{"formula": "fluorinated m-HfO2(001) with 7.6 bridging F/nm²", "case": "reacted F2 (split into 2 × F (on Hf)), coverage 0.95 per nm²", "xc": "r2SCAN on r2SCAN+rVV10 geometries", "remark": "one of several forms of this termination; the surface is metastable, as it has a lower form; other products may be lower", "vacuum-level shift upon adsorption (vs. the adsorbate-free surface) [eV]": 0.27}
{"formula": "OH-terminated α-cristobalite SiO2(101) bearing 4.9 single Si–OH groups per square nanometer", "case": "adsorbed product of the step O-SiH(NMe2)2* + H2O2 → O-Si(NMe2)2(OH)* + H2O (earlier: SiH(NMe2)3 binds at O-H and loses NMe2 as HNMe2), coverage 0.61 per nm²", "xc": "r2SCAN on r2SCAN+rVV10 geometries", "remark": "the product may have lower forms", "vacuum-level shift upon adsorption (vs. the adsorbate-free surface) [eV]": -0.64}